Simulation summary

HfTaN2 in P4/nmm / PET-MAD-S 1.6 (machine-learned potential) / lowest optical phonon at the zone centre (negative if imaginary): 64.74 cm⁻¹
cubic TaOs2Al in Fm-3m / DFT (PBE) / lowest optical phonon at the zone centre (negative if imaginary): 159.0 cm⁻¹
tetragonal GeHgSTe in P4/mmm / DFT (PBEsol) / lowest optical phonon at the zone centre (negative if imaginary): -190.6 cm⁻¹
orthorhombic CsNC in Amm2 / DFT (PBEsol) / lowest optical phonon at the zone centre (negative if imaginary): 57.35 cm⁻¹
rhombohedral SnGe2Si7 in R3m / GFN1-xTB (tight binding) / lowest optical phonon at the zone centre (negative if imaginary): 37.37 cm⁻¹
HgZn3SeSTe2 in Cm / PET-OMat-S (machine-learned potential) / lowest optical phonon at the zone centre (negative if imaginary): 22.68 cm⁻¹
hexagonal RhCo in P-6m2 / SevenNet-l3i5 (machine-learned potential) / lowest optical phonon at the zone centre (negative if imaginary): 138.3 cm⁻¹
LiInCl4 in R-3m, at 4 GPa / DFT (PBE) / lowest optical phonon at the zone centre (negative if imaginary): -60.90 cm⁻¹
SnMoO5 in Pm / PET-OMAD-S (machine-learned potential) / lowest optical phonon at the zone centre (negative if imaginary): -231.7 cm⁻¹
trigonal yttrium oxyselenide (Y2O2Se) in P-3m1, -2% uniaxial strain along [0001] / DFT (PBE) / lowest optical phonon at the zone centre (negative if imaginary): 136.3 cm⁻¹ / mean electronic relative permittivity: 5.516
rhombohedral Zn3InAlO6 in R3m, +1% uniaxial strain along [0001] / DFT (r2SCAN) / lowest optical phonon at the zone centre (negative if imaginary): 55.39 cm⁻¹
orthorhombic Hf3Mo2N5 in Immm / SevenNet-l3i5 (machine-learned potential) / lowest optical phonon at the zone centre (negative if imaginary): -59.82 cm⁻¹
tetragonal FeCo3PtNi3 in P-4m2 / EAM (force field) / lowest optical phonon at the zone centre (negative if imaginary): 115.5 cm⁻¹
monoclinic Pd2Ni2GeSi3 in Pm / PET-OMat-S (machine-learned potential) / lowest optical phonon at the zone centre (negative if imaginary): 109.1 cm⁻¹
In3Ga2AlAs6 in P3m1 / PET-OMat-S (machine-learned potential) / lowest optical phonon at the zone centre (negative if imaginary): 30.04 cm⁻¹
trigonal InGaAs2 in P3m1 / PET-OMat-S (machine-learned potential) / lowest optical phonon at the zone centre (negative if imaginary): 43.35 cm⁻¹
rhombohedral AlAg in R-3m / DFT (LDA) / lowest optical phonon at the zone centre (negative if imaginary): 138.8 cm⁻¹
trigonal In4GaAlAs6 in P3m1 / DFT (LDA) / lowest optical phonon at the zone centre (negative if imaginary): 30.86 cm⁻¹
monoclinic CoIrSi2 in P21 / PET-OMat-S (machine-learned potential) / lowest optical phonon at the zone centre (negative if imaginary): 86.44 cm⁻¹
rhombohedral Sn2GeSi in R3m / DFT (PBEsol) / lowest optical phonon at the zone centre (negative if imaginary): 45.57 cm⁻¹
tetragonal ScPtSn2 in P4/mmm / MACE-MPA-0 (machine-learned potential) / lowest optical phonon at the zone centre (negative if imaginary): -27.80 cm⁻¹
wurtzite GaAs in P63mc / DFT (PBEsol) / lowest optical phonon at the zone centre (negative if imaginary): 53.09 cm⁻¹
tetragonal Cd2HgTe3 in I-4m2, -0.8% biaxial strain in the (001) plane / DFT (PBEsol) / lowest optical phonon at the zone centre (negative if imaginary): 25.09 cm⁻¹
rhombohedral InBNSb in R3m / SevenNet-0 (machine-learned potential) (remark: doubtful: it relaxed to a cell whose proportions differ from the given one's by over 8%) / lowest optical phonon at the zone centre (negative if imaginary): 65.02 cm⁻¹
rhombohedral Sn3Ge7 in R3m / GFN1-xTB (tight binding) / lowest optical phonon at the zone centre (negative if imaginary): 17.97 cm⁻¹
Sc2InN3 in P-3m1, on the lattice of Sc2GaN3 / DFT (PBEsol) / lowest optical phonon at the zone centre (negative if imaginary): 152.8 cm⁻¹ / mean electronic relative permittivity: 9.293 / long-wavelength refractive index (mean over directions): 3.049
orthorhombic TaMoPt2 in Pmm2 / MACE-MPA-0 (machine-learned potential) / lowest optical phonon at the zone centre (negative if imaginary): 56.77 cm⁻¹
2H-WSSe in P63mc, +1.5% shear strain between [1-100] and [11-20] / PET-MAD-S 1.6+D3(BJ) (machine-learned potential) / lowest optical phonon at the zone centre (negative if imaginary): 22.91 cm⁻¹
trigonal In2AlSb2As in P3m1 / PET-MAD-S 1.6 (machine-learned potential) / lowest optical phonon at the zone centre (negative if imaginary): 32.57 cm⁻¹
CsCl-type cesium iodide, -3.6% biaxial strain in the (110) plane, other dimensions held / DFT (PBE) / lowest optical phonon at the zone centre (negative if imaginary): 51.95 cm⁻¹ / mean electronic relative permittivity: 3.361 / long-wavelength refractive index (mean over directions): 1.833; vs measured: unstrained CsI (CsCl type, Pm-3m): electronic permittivity = 3.09; unstrained CsI (Pm-3m): refractive index = 1.74
tetragonal MgZnO2 in P-4m2 / DFT (PBE) / lowest optical phonon at the zone centre (negative if imaginary): 181.4 cm⁻¹
hexagonal close-packed titanium, +1% biaxial strain in the (0001) plane / DFT (r2SCAN) / lowest optical phonon at the zone centre (negative if imaginary): 149.6 cm⁻¹